DFT results

Task: estimate the HSE12s result for a TiAlNb2C4(010) slab (C2/m, #12) (7.7 Å film).
Answer: calculated band gap 0.00 eV

Q: What does HISS give for Sc6FeSe2 (P-62m, #189)?
A: The calculated band gap is 0.00 eV.

Task: estimate the HSEsol result for a Ca4Sn2N(001) slab (I41/amd, #141) (7.2 Å film).
Answer: calculated band gap 0.00 eV

Task: estimate the hybrid DFT (HSE06) result for La2Co2O5 (C2/c, #15).
Answer: calculated band gap 2.62 eV

Q: What does hybrid DFT (HSE06) give for a CaLa4N4(001) slab (I4/m, #87) (10.5 Å film)?
A: The calculated band gap is 0.00 eV.

Q: What does SCAN+rVV10 give for TaNbSbO7F (Amm2)?
A: The calculated band gap is 2.12 eV.

Task: estimate the r2SCAN0 result for AlGa3O4 (C2, #5).
Answer: calculated band gap 4.53 eV

Task: estimate the hybrid DFT (HSE06) result for HgMg2ZnTe4 (Pmm2).
Answer: calculated band gap 1.80 eV

Q: What does DFT (r2SCAN) give for As4Te3 (C2/m) (remark: doubtful: it relaxed to a cell whose proportions differ from the given one's by over 8%)?
A: The calculated band gap is 0.00 eV.

Q: What does DFT (r2SCAN) give for a MoNiB2(010) slab (P21/m, #11) (7.6 Å film)?
A: The calculated band gap is 0.00 eV.

Q: What does hybrid DFT (HSE06) give for LaIrSn (P-62m, #189)?
A: The calculated band gap is 0.00 eV.

Q: What does DFT (r2SCAN) give for a UB2C(001) slab (Pmma, #51) (12.2 Å film)?
A: The calculated band gap is 0.00 eV.
In the lab, bulk UB2C (β, rhombohedral, R-3m) shows a band gap of 0 eV (a metal, no gap).

Task: estimate the DFT (LDA) result for Cs2AlH4F (P4/mmm, #123).
Answer: calculated band gap 1.48 eV

Task: estimate the DFT (LDA) result for a Rh3In(100) slab (Pmmn, #59) (6.8 Å film).
Answer: calculated band gap 0.00 eV

Q: What does LDA (VWN) give for La4PtPd3 (Pmm2, #25)?
A: The calculated band gap is 0.00 eV.

Q: What does HISS give for monoclinic germanium oxide?
A: The calculated band gap is 5.37 eV.
As measured, GeO2 (rutile, P42/mnm) has a band gap of 4.68 eV.

Q: What does hybrid DFT (HSE06) give for K4Pd2H6BrCl (Imm2, #44)?
A: The calculated band gap is 3.60 eV.

Q: What does hybrid DFT (HSE06) give for SrMgAlSi3 (P3m1, #156)?
A: The calculated band gap is 0.00 eV.

Q: What does HSE06+D3 give for Sn3S3Se2Te (Cm, #8)?
A: The calculated band gap is 0.66 eV.

Q: What does DFT (PBEsol) give for the (11-20) surface of Mg2NiSi (P63/mmc) (6.1 Å film)?
A: The calculated band gap is 0.00 eV.

Task: estimate the GW (G0W0@r2SCAN) result for LaYBiSc3O9 (Cm).
Answer: calculated band gap 4.53 eV

Q: What does HSE03+SOC give for a WMoAl2(110) slab (P4mm, #99) (9.1 Å film)?
A: The calculated band gap is 0.00 eV.

Q: What does DFT (PBEsol) give for a Mg2Rh(110) slab (Cmcm, #63) (12.4 Å film)?
A: The calculated band gap is 0.00 eV.

Q: What does r2SCAN+rVV10 give for Sn3Se3S (P21/m, #11)?
A: The calculated band gap is 0.00 eV.